Calculated properties

1. sodium orthogermanate [P-1]: DFT (r2SCAN) high-frequency relative permittivity 2.56, lowest optical phonon frequency 94 cm^-1, highest optical phonon frequency for q → 0 including the nonanalytic term 788 cm^-1, 1/ε∞ − 1/ε_0 0.232